First-principles data

According to PBEsol+D3, Zn₃MgGe₂Si₂N₈ [#1] has an electron effective mass of 0.26 m_e.
At the PBE level, GaBP₂ [#156] shows an electron effective mass of 0.32 m_e.